Calculated properties

## AuIn₄Sb₅ in R3̄m
r²SCAN results
crystal density: 7.712 g/cc
average nearest-neighbor distance ⟨dNN⟩: 2.950 Å
cell parameter a: 4.278 Å
c-axis length: 51.56 Å
avg. NN distance at the Au site (6 neighbors): 2.824 Å